DFT results

We ran DFT-r2SCAN on Pd₃Cu₂Au₄ in C2/m, #12 and found that its Im ε_inter at ħω = 0.5 eV is 51, its Im ε_inter at ħω = 0.75 eV is 40, its Im ε_inter at ħω = 1 eV is 28, its Im ε_inter at ħω = 1.25 eV is 23, its Im ε_inter at ħω = 1.5 eV is 21 and its Im ε_inter at ħω = 2 eV is 15. We ran DFT-r2SCAN on Ti₄SiN₃ in P6₃/mmc, #194 and found that its Im ε_inter at ħω = 3 eV is 6.8 and its Im ε_inter at ħω = 5 eV is 8.4. We ran DFT-r2SCAN on Sr₂Rh₅Sn₄ in Fmmm, #69 and found that its Im ε_inter at ħω = 3 eV is 8.0 and its Im ε_inter at ħω = 5 eV is 5.9. We ran DFT-r2SCAN on CsCl-type LaIn in Pm-3m and found that its Im ε_inter at ħω = 0.5 eV is 12, its Im ε_inter at ħω = 0.75 eV is 33, its Im ε_inter at ħω = 1 eV is 56, its Im ε_inter at ħω = 1.25 eV is 45, its Im ε_inter at ħω = 1.5 eV is 34 and its Im ε_inter at ħω = 2 eV is 22. We ran DFT-r2SCAN on ZrTaAlC in P-3m1, #164 and found that its Im ε_inter at ħω = 0.5 eV is 52, its Im ε_inter at ħω = 0.75 eV is 36, its Im ε_inter at ħω = 1 eV is 27, its Im ε_inter at ħω = 1.25 eV is 24, its Im ε_inter at ħω = 1.5 eV is 21 and its Im ε_inter at ħω = 2 eV is 14. When SrMg₂Pd₂ in I4/mmm, #139 is calculated with DFT-r2SCAN, the Im ε_inter at ħω = 3 eV is 6.8 and the Im ε_inter at ħω = 5 eV is 2.5. When DyPdIn in P-62m is calculated with DFT-r2SCAN, the Im ε_inter at ħω = 0.5 eV is 33, the Im ε_inter at ħω = 0.75 eV is 27, the Im ε_inter at ħω = 1 eV is 27, the Im ε_inter at ħω = 1.25 eV is 30, the Im ε_inter at ħω = 1.5 eV is 18 and the Im ε_inter at ħω = 2 eV is 15. When Sc4AgInGa2 in R-3m is calculated with DFT-r2SCAN, the Im ε_inter at ħω = 3 eV is 14 and the Im ε_inter at ħω = 5 eV is 9.2. When MgCu₈In₃ in P3m1, #156 is calculated with DFT-r2SCAN, the Im ε_inter at ħω = 3 eV is 11 and the Im ε_inter at ħω = 5 eV is 5.5. When NdNiIn₄ in Cmcm, #63 is calculated with DFT-r2SCAN, the Im ε_inter at ħω = 3 eV is 17 and the Im ε_inter at ħω = 5 eV is 7.2. We ran DFT-r2SCAN on In₃Ga₇Sn₂ in P2/m, #10 and found that its Im ε_inter at ħω = 3 eV is 8.8 and its Im ε_inter at ħω = 5 eV is 2.1. When Zr₃AuAl₃ in Cmcm, #63 is calculated with DFT-r2SCAN, the Im ε_inter at ħω = 3 eV is 11 and the Im ε_inter at ħω = 5 eV is 9.1. When YScTa2Ge2 in P4mm is calculated with DFT-r2SCAN, the Im ε_inter at ħω = 3 eV is 16 and the Im ε_inter at ħω = 5 eV is 7.7. We ran DFT-r2SCAN on Mo2Fe3Co in P63/mmc and found that its Im ε_inter at ħω = 0.5 eV is 86, its Im ε_inter at ħω = 0.75 eV is 60, its Im ε_inter at ħω = 1 eV is 43, its Im ε_inter at ħω = 1.25 eV is 36, its Im ε_inter at ħω = 1.5 eV is 40 and its Im ε_inter at ħω = 2 eV is 36. When Mg₅Pt₄Ga in P4/mmm, #123 is calculated with DFT-r2SCAN, the Im ε_inter at ħω = 0.5 eV is 88, the Im ε_inter at ħω = 0.75 eV is 58, the Im ε_inter at ħω = 1 eV is 34, the Im ε_inter at ħω = 1.25 eV is 28, the Im ε_inter at ħω = 1.5 eV is 27 and the Im ε_inter at ħω = 2 eV is 14. When MnCrN₂ in I-42d, #122 is calculated with DFT-r2SCAN, the Im ε_inter at ħω = 0.5 eV is 19, the Im ε_inter at ħω = 0.75 eV is 24, the Im ε_inter at ħω = 1 eV is 22, the Im ε_inter at ħω = 1.25 eV is 16, the Im ε_inter at ħω = 1.5 eV is 19 and the Im ε_inter at ħω = 2 eV is 19. We ran DFT-r2SCAN on Sr₂NiGe₃ in Fmmm, #69 and found that its Im ε_inter at ħω = 0.5 eV is 30, its Im ε_inter at ħω = 0.75 eV is 31, its Im ε_inter at ħω = 1 eV is 17, its Im ε_inter at ħω = 1.25 eV is 11, its Im ε_inter at ħω = 1.5 eV is 11 and its Im ε_inter at ħω = 2 eV is 11. When ZrNiPt2 in I4/mmm is calculated with DFT-r2SCAN, the Im ε_inter at ħω = 0.5 eV is 43, the Im ε_inter at ħω = 0.75 eV is 34, the Im ε_inter at ħω = 1 eV is 28, the Im ε_inter at ħω = 1.25 eV is 26, the Im ε_inter at ħω = 1.5 eV is 22 and the Im ε_inter at ħω = 2 eV is 19. When Ba₂Au₄Ge₃Bi in P-4m2, #115 is calculated with DFT-r2SCAN, the Im ε_inter at ħω = 3 eV is 12 and the Im ε_inter at ħω = 5 eV is 7.9. We ran DFT-r2SCAN on In₆GaSn in P-1, #2 and found that its Im ε_inter at ħω = 0.5 eV is 98, its Im ε_inter at ħω = 0.75 eV is 36, its Im ε_inter at ħω = 1 eV is 27, its Im ε_inter at ħω = 1.25 eV is 24, its Im ε_inter at ħω = 1.5 eV is 34 and its Im ε_inter at ħω = 2 eV is 25. When La₂Pt₄ZnSi₃ in P-4m2, #115 is calculated with DFT-r2SCAN, the Im ε_inter at ħω = 3 eV is 9.5 and the Im ε_inter at ħω = 5 eV is 8.2. We ran DFT-r2SCAN on B2 VRu in Pm-3m and found that its Im ε_inter at ħω = 0.5 eV is 37, its Im ε_inter at ħω = 0.75 eV is 25, its Im ε_inter at ħω = 1 eV is 24, its Im ε_inter at ħω = 1.25 eV is 29, its Im ε_inter at ħω = 1.5 eV is 30 and its Im ε_inter at ħω = 2 eV is 33. When Dy₂CdGe₂ in P4/mbm, #127 is calculated with DFT-r2SCAN, the Im ε_inter at ħω = 3 eV is 21 and the Im ε_inter at ħω = 5 eV is 8.1. When LaCuZn in P-6m2 is calculated with DFT-r2SCAN, the Im ε_inter at ħω = 3 eV is 7.7 and the Im ε_inter at ħω = 5 eV is 5.9.